Computed values

Formula; Symmetry; Theory; Remark; Pugh's ratio B/G; Longitudinal wave speed cL [km/s]; Shear wave velocity [km/s]; Average elastic wave velocity vm [km/s]; Debye temperature TD [K]; Minimum lattice thermal conductivity [W m-1 K-1]
rhombohedral Y₄Ru₂Ag; R3̄m; r2SCAN; metallic, and in good metals electrons carry most of the heat; 3.02; 4.23; 2.03; 2.28; 238; 0.57